{"formula": "W3VS8", "sg": "P-6m2", "xc": "PBE+D3(BJ)", "density of states within about 0.4 eV of the Fermi level [states/eV per atom]": 0.157, "spin polarisation near the Fermi level [%]": -22.56, "largest spin moment on one atom [μB]": 0.728}
{"formula": "Ti2Ag", "sg": "I4/mmm", "case": "substitutional Au impurity at the Ag site, 1 in 9", "xc": "r²SCAN", "density of states within about 0.4 eV of the Fermi level [states/eV per atom]": 0.670}